DFT results

one absorbed water molecule (undissociated or split into a hydroxyl pair) in amorphous InGaZnO4 at a reduced mass density of 4.75 g/cm³, at a site beside a void where it rests at charge 0 as two hydroxyls, with O bonded to Ga at 1.89 Å, Ga at 2.19 Å, and O bonded to Zn at 1.88 Å, In at 2.20 Å by r2SCAN meta-GGA (remark: a learned potential made the glass; not checked against measurements, and a related check on crystals missed; one site in one model; includes a lasting rearrangement of the glass) -> energy as two hydroxyls less that as the whole molecule -0.36 eV